Computed values

With r²SCAN+rVV10, we obtain for a Sb atom (in C3H9ClSbSiTe; bonded to Cl and Te, and to O of the surface) of the adsorbed product of the step O-SbCl2* + Te(SiMe3)2 → O-SbCl(Te(SiMe3))* + SiMe3Cl (earlier: SbCl3 binds at O-H and loses Cl as HCl) on (101) face of alpha-cristobalite SiO₂ carrying 4.9 hydroxyls per square nanometre as single silanols (surface concentration Γ = 0.61 nm⁻²) (remark: the product may have lower forms) a bonded Sb–Cl distance of 2.39 Å, a bonded Sb–Te distance of 2.80 Å, a d(Sb–O_surf) of 1.95 Å and a perpendicular height above the outermost heavy atom of the adsorbate-free substrate of 1.3 Å.